First-principles data

AlSr2GeAs (#11) | r²SCAN | calculated smallest direct gap 0.820 eV